Computed values

Crystal & System & Functional & Remark & Principal ²⁹Si hyperfine value (smallest in size) [MHz] & Principal ²⁹Si hyperfine value (middle in size) [MHz] & Principal ²⁹Si hyperfine value (largest in size) [MHz] \\
\hline
Si (silicon) & H interstitial, charge 0, spin 1/2, about D3d symmetry, nucleus: Si with 4 Si at 2.35 to 2.36 Å, 4.46 Å from the atom with the most spin, mean of 6 alike & HSE06 hybrid DFT & this charge is never the stable one; probably depends on the cell's size; the isotropic part lacks core polarization & -7.87 & -7.99 & -8.66 \\